Calculated properties

| Crystal | Space group | Case | Theory | Remark | Result |
|---|---|---|---|---|---|
| Si (silicon) | - | boron–nickel complex (B<sub>Si</sub>–Ni<sub>i</sub>), charge -1, C3v symmetry, local vibrational mode: the only one found about its light atoms | r²SCAN | further local modes may be missing | change in harmonic wavenumber when the defect's boron-11 atom is replaced by boron-10 32.5 cm^-1; ²⁸Si→³⁰Si isotope shift of the harmonic frequency for one Si atom 2.03 Å from the defect's B -2.2 cm^-1 |
| otherwise H-covered 4H-SiC(000-1) with bilayer steps | - | reaction C3H8(g) → CH(CH3)2* + H* (dissociative adsorption; CH(CH3)2 goes to the Si atom and H to the C atom) at an atom of a step's edge and the lower terrace's nearest (bare Si and bare C), 2.62 nm² cell | r²SCAN+rVV10 | - | d(C–Si) at the TS (bond formed) 2.46 Å; d(H–C) at the TS (bond formed) 1.74 Å; TS bond length of the C–H bond that is cleaved 1.34 Å; lower bound on ν<sub>imag</sub> at the transition state 1141 cm^-1 |
| TMA/Ti(0001) (clean surface) | - | non-dissociative adsorption, θ = 0.84 nm⁻² | rev-vdW-DF2 | the program warned about an electronic state; at best metastable, as a reacted form is lower in r2SCAN+rVV10 | min. d(Al–Ti), adsorbate Al to surface Ti 2.70 Å |
| AlHI adsorbed on the (100) facet of RuAl with Al as the terminating layer | - | - | rev-vdW-DF2 | - | shortest Al_ads–Al_surf distance 2.57 Å; minimum bond length from adsorbed-species hydrogen to surface aluminum 1.76 Å; minimum bond length from adsorbed-species iodine to surface aluminum 2.83 Å; intra-adsorbate Al–H bond length 1.74 Å; intra-adsorbate Al–I bond length 2.76 Å |
| Sn<sub>2</sub>Al<sub>2</sub>Ba<sub>3</sub> | Immm | r2SCAN-optimized geometry with lattice parameters a < b < c | LAK + Boltzmann transport with a constant mean free path | the same calculation in r2SCAN missed its lab check; the mean Hall coefficient's sign depends on the scattering that is assumed; so anisotropic that a polycrystal's value can lie far from the mean | weak-field ordinary Hall coefficient at 295 K with the magnetic field along the a axis 13.4 ×10⁻¹⁰ m³/C; 295 K ordinary Hall coeff. (low field, B along b, − for electrons, + for holes) -36.4 ×10⁻¹⁰ m³/C; low-field ordinary R<sub>H</sub> (295 K, H ∥ c) -3.67 ×10⁻¹⁰ m³/C; direction-averaged ordinary low-field Hall coefficient R<sub>H</sub> at 295 K (negative for electrons) -8.89 ×10⁻¹⁰ m³/C |
| Sc in place of one Ir atom 2.2 Å below the Ir(111) surface | - | - | rev-vdW-DF2 | this method missed its lab check on pure metals | substitutional formation energy E<sub>form</sub> (Sc supplied by solid scandium, Ir removed to solid iridium) -2.75 eV; E<sub>segr</sub> from a like site at 4.4 Å depth to this site (negative if exothermic) -0.63 eV |
| perovskite LaScO3 | - | (001) film at -3% biaxial strain, space group P21/m | DD-PBE0 on r²SCAN+rVV10 geometries | not checked against measurements | theoretical bandgap energy 6.02 eV |
| gas-phase dissociative electron attachment e⁻ + TaF4(NHMe) → TaF4 + NHMe⁻ | - | - | r²SCAN-D4//ωB97X-D3(BJ) | not checked against measurements | E<sub>th</sub> (thermochemical, 0 K) 3.64 eV |
| bare Ru(0001) | - | C atom (bonded to 2 H and 2 C; one of 2 alike) of intact adsorbed butanal, coverage 0.99 per nm² | PBEsol ΔSCF on r²SCAN+rVV10 geometries | not checked against measurements | core-level C 1s binding-energy shift (relative to C bonded to 2 H and 2 C in gaseous butanal, 1.50 and 1.52 Å from its heavy neighbours, after adding the adsorbate-free surface's work function) -1.33 eV |
| bare W(110) | - | MoCl5 adsorbed on a full inhibitor layer of hexafluoroacetylacetone (enol) (bound by Hhfac → C5HO2F6* + ½ H2; 2.0 per nm²), 1.48 nm² cell | rev-vdW-DF2//r²SCAN+rVV10 | not checked against measurements | molecular adsorption energy (negative if bound) -2.39 eV |
| wurtzite GaN | - | (0001) film at -3% biaxial strain | r²SCAN | not checked against measurements | open-circuit LA velocity along c, v<sub>L</sub>^D 8.56 km/s |
| the gas-phase reaction GaMe2(NHMe) → GaHMe2 + HN=CH2 | - | - | PBE0-D3(BJ) | not checked against measurements | ΔH<sub>rxn</sub> at 298 K 167.2 kJ/mol; molar reaction entropy Δ_rS_m at 298 K and 1 bar 156 J/(mol K) |
| wurtzite AlN with 8.33% Be on the cation sublattice and 8.33% O on the anion sublattice | - | fully relaxed, single Al<sub>44</sub>Be<sub>4</sub>N<sub>44</sub>O<sub>4</sub> SQS | r²SCAN+rVV10 | this method missed its lab check | ion-clamped dielectric constant perpendicular to c 4.08; ε<sub>∞</sub> parallel to c 4.25 |
| gas-phase reaction GaCl2(OSiH3) → GaCl(OSiH3) + Cl | - | - | PBE0-D3(BJ) | - | Ga-Cl bond distance to the departing ligand in the reactant complex 2.109 Å; total bond order to the leaving ligand (Wiberg-Mayer analysis) 0.98; compliance-based force constant of the bond that breaks 261 N/m; net Bader charge on the leaving group in the reactant -0.56 e; electronic dissociation energy to unrelaxed fragments 411 kJ/mol |
| clean monoclinic HfO<sub>2</sub>(001) | - | ordered monolayer of the phosphonic acid C6H7O3P (R-PO(OH)2 → RPO3H* + H*, R = phenyl, H* on a surface anion), Γ = 2.53 molecules nm⁻², 2/cell | BEEF-vdW on rev-vdW-DF2 geometries | not checked against measurements; protons moved, so the layer isn't quite the equation's product; includes a rearrangement of the surface | grafting energy per molecule from the vapour onto the ungrafted surface (favourable when negative) -3.09 eV |
| zinc-blende GaAs | F-43m | interstitial Ir, net spin 2 μB at charge +1 and 1 μB at charge 0, in a metastable form at charge +1 | DD-r²SCAN | the spin is unsure; such barriers missed their lab check, and real ones can be far lower | Marcus barrier for valence-band hole capture by the 0 charge state 0.01 eV |
| H adsorbed on clean diamond C(100)-2×1 with unbuckled dimers, 15.8 atoms/nm² | - | 1.01 nm² supercell | r²SCAN+rVV10 | r2SCAN+rVV10's magnetism here may be an artefact | mean Bader charge before modification of surface C bonded to 1 H of the added atoms -0.04 e; ⟨q<sub>Bader</sub>⟩ after modification, surface C coordinated by 1 added H 0.01 e; starting mean length of the surviving C–C back bonds at surface C to which 1 added H will be bonded 1.469 Å; average backbond length to C after the modification for surface C bound to 1 of the added H (intact backbonds only) 1.566 Å |
| gas-phase dissociation AlH(OSiMe3) → AlH + OSiMe3 | - | - | r²SCAN-D4//ωB97X-D3(BJ) | not checked against measurements | BDE at 0 K 4.43 eV |
| gas-phase reaction GeH3(NH2) → GeH2 + NH3 | - | - | ωB97M(2)//PBE0-D3(BJ) | not checked against measurements | ΔH^‡(298 K), single step 244.9 kJ/mol |
| phosphorus-doped oxide (PSG) with 1 P per 8 Si (Si<sub>32</sub>P<sub>4</sub>O<sub>74</sub> cell) | - | one He atom, min.-energy site, 1 cell, d(center–nearest atom) = 2.97 Å in pristine glass, min. contact d(He···O) = 2.98 Å | rev-vdW-DF2 on r²SCAN+rVV10 geometries | not checked against measurements; the glass is a bond-switching model | solution energy E<sub>sol</sub> (gas-phase reference, negative = bound) -0.05 eV |
| P42/nmc tetragonal HfO<sub>2</sub> containing 12.5% titanium on the metal sites | - | coherent with the (001) plane of the polar phase at +2% biaxial strain, in its own most stable orientation, one SQS supercell (Hf<sub>28</sub>Ti<sub>4</sub>O<sub>64</sub>) | r²SCAN+rVV10 | the tetragonal cell is distorted, and is tetragonal only on average | mean Born effective charge on Ti atoms 5.15 e; mean Born effective charge on Hf atoms 5.24 e; mean Born effective charge on O atoms -2.62 e |
| AlF<sub>3</sub> + H<sub>2</sub>O<sub>2</sub> → Al(OOH)F<sub>2</sub> + HF (gas-phase protonolysis) | - | - | PW6B95-D3(BJ)//ωB97X-D3(BJ) | the same calculation in ωB97M-V missed its lab check on activation energies; the saddle lies below the separated products | ΔH‡ (298 K, singlet path, vs. separated reactants) -3.8 kJ/mol |
| t-Hf<sub>0.5</sub>Zr<sub>0.5</sub>O<sub>2</sub> (101) slab in vacuum (P42/nmc, 5 cation layers) | - | indices defined for lattice constants 3.6, 3.6, 5.2 Å, hafnium and zirconium occupying alternate planes, double-sided adsorption with 3 NH<sub>3</sub> per side in a 45 Å² cell | r²SCAN+rVV10 | not checked against measurements; it may have no barrier to the lower form; only metastable | surface stress along the 7.16 Å cell edge (tensile positive) 0.77 N/m; diagonal component of the surface stress tensor perpendicular to the 7.16 Å lattice vector (tension taken as positive) -1.04 N/m; magnitude of the surface shear stress along the 7.16 Å cell edge 1.20 N/m |
| Si0.5Ge0.5(100)-(2×1), with one F on each dimer atom | - | etch step F2(g) → F (on a further Si) + F (on its neighbour Si and a further Ge), with the surface's Si-Ge parted (the first reaction of F2 near the Si-Ge dimer bond of (*Ge)(*GeF)(*Si)SiF), at a site where one Si atom starts bonded to F at 1.59, Si at 2.36, Ge at 2.39, Ge at 2.47 Å, 1.22 nm² cell | transition-state theory on r²SCAN+rVV10 | this method missed its lab check on barriers; another bond may react more easily; one random arrangement of the alloy | log10(rate/s⁻¹) per free site, from the gas at 1 Torr and 250 °C 4.3; log10(rate/s⁻¹) per free site, from the gas at 1 Torr and 600 °C 3.9; log10 of the surface reaction rate constant in s⁻¹ at 25 °C, from the adsorbed state 11.7; log10 of the surface reaction rate constant in s⁻¹ at 250 °C, from the adsorbed state 12.1 |